Simulation summary

Within ωB97X-D3(BJ), gaseous ClO3F⁻ (doublet, anion of: fluorotrioxochlorine) is found to have a centre-to-ligand Cl–O distance of 1.456 Å, a d(Cl–F) of 2.157 Å, a smallest angle between Cl–F and Cl–O bonds at the same Cl atom of 108 °, a max. bond angle F-Cl-O of 109 ° and a θ_O-Cl-O of 110 °.